Simulation summary

crystal & system & theory & remark & log10(rate/s⁻¹) per free site from the gas at 1 Torr, 100 °C & log10(rate/s⁻¹) per free site from the gas at 1 Torr, 200 °C & log10(rate/s⁻¹) per free site from the gas at 1 Torr, 300 °C & log10(rate/s⁻¹) per free site from the gas at 1 Torr, 400 °C & log10 k (s⁻¹) for barrier crossing from the adsorbed state, 100 °C & log10 k (s⁻¹) for barrier crossing from the adsorbed state, 200 °C \\
\hline
α-cristobalite SiO2(101) with 4.9 single silanols per nm² & reaction O-Ni(C5H5)* + H2O → O-Ni(OH)* + CpH (co-reactant's ligand exchange; following O-H* + NiCp2 → O-Ni(C5H5)* + CpH; the grafted Ni is bonded to one O of the surface), 1.63 nm² cell & transition-state theory on rev-vdW-DF2//r2SCAN+rVV10 & r2SCAN+rVV10 missed its lab check on barriers; a higher saddle may lie on the way; the products lie above the transition state & -9.0 & -6.7 & -5.2 & -4.2 & -5.3 & -1.5 \\